DFT results

rhombohedral Au3 S3 Sb1 in R3c; DFT (r2SCAN); average longitudinal optical (LO) phonon energy 18 meV
monoclinic Mg1 N5 O2 P3 Sr1 in P21/c; DFT (r2SCAN); largest phonon frequency in the Brillouin zone 1234 cm⁻¹; highest zone-centre LO frequency 1234 cm⁻¹; mean vibrational frequency 542 cm⁻¹; θD (from mean phonon frequency) 1040 K; largest phonon DOS gap 57 cm⁻¹; vibrational zero-point energy 100.8 meV atom⁻¹